Q: What does r2SCAN + Landauer transport give for Co-decorated Σ5 (310)[001] symmetric tilt GB in face-centred cubic Cu (dopant on Cu site, 2.47 dopant atoms/nm²) (remark: this method missed its lab check on pure metals' clean boundaries; the functionals differ widely on the added resistance; what a magnetic solute adds depends strongly on the functional; may not be converged)?
A: The added area-specific resistance vs. the undoped boundary is 0.006 fΩ m², the specific resistance is 0.159 fΩ m², the mean electron reflection probability is 15.4 % and the ballistic Landauer conductance per unit area is 0.9681 ×10¹⁵ S/m².

Q: What does LAK + Landauer transport give for interstitial O at the asymmetric 53° grain boundary (12 -10 -2 3)/(-4 -6 10 13) in hcp Ru (site ranked 153 of 161 from the most stable by a learned potential, 0.77 solute atoms per nm²) (remark: the same calculation in r2SCAN missed its lab check on pure metals' clean boundaries)?
A: The added area-specific resistance vs. the undoped boundary is 0.056 fΩ m², the specific resistance is 0.851 fΩ m², the mean electron reflection probability for incidence from the (12 -10 -2 3) grain is 54.0 %, the mean electron reflection probability for incidence from the (-4 -6 10 13) grain is 60.9 % and the ballistic Landauer conductance per unit area is 0.6752 ×10¹⁵ S/m².

Q: What does LAK + Landauer transport give for interstitial oxygen impurity at the Σ17 asymmetric grain boundary (1 5̄ 5)/(7̄ 1̄ 1) in body-centred cubic molybdenum, misorientation angle 61.9° (MLFF-screened site, rank 13 out of 60 counting from the most stable, areal solute concentration 0.71 atoms/nm²) (remark: the same calculation in r2SCAN missed its lab check on pure metals' clean boundaries)?
A: The added area-specific resistance vs. the undoped boundary is 0.045 fΩ m², the specific resistance is 1.07 fΩ m², the 1 − T̄ for electrons incident from the (1 5̄ 5) grain (T̄ = mean transmission probability) is 54.1 %, the 1 − T̄ for electrons incident from the (7̄ 1̄ 1) grain (T̄ = mean transmission probability) is 56.8 % and the ballistic Landauer conductance per unit area is 0.5185 ×10¹⁵ S/m².